First-principles data

Ti2PtAl3 [R-3m] by TM => N(E) within ~0.2 eV of E_F 0.891 states/eV per atom
Sn₃S₄Se₂ [P3m1] by rVV10 => volume per atom 24.7 Å3/atom
SnSiP₂ [I-42d] by r²SCAN => N(E) within ~0.2 eV of E_F 0.116 states/eV per atom
NbSnS₂Se₂ [P-3m1] by HSE06+D3(BJ) => computed E_gap 0.00 eV
Cs₂Ba₂AsSb [P4mm], at 0.5 GPa by r²SCAN => cell length a 5.773 Å, c lattice constant 8.615 Å, density 4.264 g cm⁻³, average nearest-neighbor distance ⟨d_NN⟩ 3.432 Å, minimum first-shell coordination distance d_min of Cs 3.640 Å, longest Cs–neighbour distance in the first coordination sphere 3.646 Å
Rb₂MgSiS₄ [I-42m] by PBEsol => elastic Debye temperature θ_D 248.1 K
PS [C2/c] by PET-MAD-S 1.6+D3(BJ) (machine-learned potential) (remark: doubtful: it relaxed to a cell whose proportions differ from the given one's by over 8%) => lowest ω_opt(Γ) (< 0 if imaginary) 25.20 1/cm
Hf₄N [Cmmm] by MACE-MPA-0 (machine-learned potential) => volume per atom 18.6 Å3/atom
stannite-type Cu₂ZnSiS₄ by PET-OMAD-S (machine-learned potential) (remark: without LO-TO splitting) => highest-frequency Γ mode without LO–TO splitting 497 1/cm
CaPtAl₂ [R3m] by PET-OMat-S (machine-learned potential) (remark: without LO-TO splitting) => highest-frequency Γ mode without LO–TO splitting 337 1/cm
CdN₆ [C2] by PBEsol => ΔE_f 0.41 eV per atom; vs observed: CdN6 (Pbca): formation enthalpy 108 kcal/mol, or 0.669 eV/atom (298 K)
MnZnSe₂ [P-4m2] by HSE06 => highest spin moment of any atom 4.350 Bohr magnetons